Computed values

Formula & Space group & Case & Functional & Remark & Result & expt. \\
\hline
Sc₈P₃S₄O & R-3m & tellurium at the sulfur position (site 1 of 2), site fraction 1/8 & PET-OMat-S (machine-learned potential) & - & substitution energy 1.50 eV & - \\
Fe2Pd6Cu & Fmmm & - & EAM (force field) & - & bulk modulus K 178 GPa & - \\
VTiGe & P4/nmm & - & LDA & doubtful: it includes the strain energy of another functional's geometry & E_form -0.61 eV per atom & - \\
Y₂Mg & Cmcm & - & r2SCAN+D3(BJ)-ATM & - & density of states within about 0.2 eV of the Fermi energy 1.044 states/eV per atom & - \\
ZnCdGeO₄ & Cmcm & - & r2SCAN & - & cell length a 6.015 Å; lattice parameter b 9.200 Å; lattice parameter c 6.309 Å & - \\
Al₇Ag₂Y₂Sr & R-3m & cadmium at the aluminum position (7-fold site), site fraction 1/28 & HSE06 & - & density of states within about 0.4 eV of the Fermi energy 0.336 states/eV per atom & - \\
InSe & Cm & - & LDA & - & volume 28.5 Å^3/atom & - \\
HfTiCrIr & I4/mmm & - & optPBE-vdW & - & magnetic moment 0.17 μB/atom & - \\
InAgSe₂ & R-3m & beryllium at the indium position, site fraction 1/7 & HSE06 & doubtful: it includes the strain energy of another functional's geometry & substitution energy 0.89 eV & - \\
CdCaBaPAs(100) surface & Cmc2₁ & 4.4 Å slab & HSE06 & - & surface energy 0.74 J/m2 & - \\
Ca₂NH(001) surface & Fd-3m & 12.5 Å slab & LDA & doubtful: it includes the strain energy of another functional's geometry & surface energy 0.78 J/m2 & - \\
Hg₃Se₂Te & Pmm2 & arsenic at the tellurium position, site fraction 1/4 & r2SCAN & - & cell length a 4.413 Å; lattice parameter b 13.21 Å; lattice parameter c 6.339 Å; ⟨d⟩ from the doped site to its 4 NNs 2.564 Å; volumetric strain based on volume per atom -2.146 % & - \\
BeSrSbH(11-20) surface & P3m1 & 12.6 Å slab & r2SCAN+D3(BJ)-ATM & - & surface energy 0.90 J/m2 & - \\
B20 NiSi & P2₁3 & rhodium at the nickel position, site fraction 1/16 & LDA & - & density of states within about 0.4 eV of the Fermi energy 0.349 states/eV per atom & - \\
ReO3 & P6/mmm & (10-10) surface, 15.4 Å film & LDA & doubtful: it includes the strain energy of another functional's geometry & surface energy 1.36 J/m2 & - \\
BiScSb₂Se₆ & Cm & sheet, 2L & LDA & doubtful & VBM depth below vacuum 5.09 eV & - \\
InCuAu & - & (001) film, thickness ≈ 14 Å, indices referred to the ordered cell, Pd substituted for the outermost In & HSE06 & - & workfunction 5.01 eV & - \\
Zn₈Ni₄Y & C2/m & neutral carbon interstitial defect, 26-atom supercell & r2SCAN+rVV10 & - & density of states within about 0.4 eV of the Fermi energy 0.446 states/eV per atom & - \\
zinc-blende InP & F-43m & As substituting for In, 1 in 16 & HSE06 & - & calculated largest spacing between adjacent energy levels near the Fermi level 0.943 eV; calculated HOMO-LUMO energy gap ΔE_HL 0.943 eV & undoped InP (F-43m): band gap 1.35 eV (300 K) \\
AgAuCa₄N₂(010) surface & Amm2 & 5.3 Å slab & r2SCAN & - & calculated energy gap 0.00 eV & - \\
AcSbOSe₂ & P4/nmm & sheet, 2L & r2SCAN+rVV10 & - & energy of cleavage 0.51 J/m2 & - \\
WRh5 & P-62m & neutral W vacancy, 36-atom cell & HISS & - & density of states within about 0.4 eV of the Fermi energy 0.759 states/eV per atom & - \\
GaAgMg₂Se₄(100) surface & I-42m & 14.9 Å slab & HISS & - & VBM depth below vacuum 6.83 eV & - \\
TiAl & R-3m & (10-11) surface, 10.0 Å film & v2-sregTM & - & workfunction 4.26 eV & - \\
Y₂MgGeO₆ & R-3 & neutral germanium monovacancy, 40-atom supercell, elemental reference states & PET-OMat-S (machine-learned potential) & - & energy of formation 9.71 eV & - \\
RhLaMgSi₂ & I-4m2 & - & PET-OMat-S (machine-learned potential) & - & volume 19.0 Å^3/atom & - \\
Cu3Au-type Ir₃Ti & - & - & vdW-DF3-opt1 & doubtful: it includes the strain energy of another functional's geometry & E_form -0.74 eV per atom & - \\
Sr2Pd3AuGa4 & P-4m2 & Al substituting for Ga (site 1 of 3), 1 in 16 & PBEsol & - & substitution energy -0.06 eV & - \\
MgCoGa2 & P21/c & (010) surface, 7.1 Å film & HISS & doubtful: it includes the strain energy of another functional's geometry & surface energy 1.64 J/m2 & - \\
SnHgSe & Cmme & neutral tin monovacancy, 24-atom supercell, elemental reference states & rev-vdW-DF2 & - & energy of formation 1.17 eV & - \\
WMnGa₂O₈ & Cmmm & - & PBEsol & - & wavenumber of the lowest-lying optical phonon at the Brillouin zone centre (negative if imaginary) 26.08 cm^-1 & - \\
InAu₂Pd(100) surface & I-4m2 & 6.2 Å slab & PET-OMAD-S (machine-learned potential) & - & surface energy 1.17 J/m2 & - \\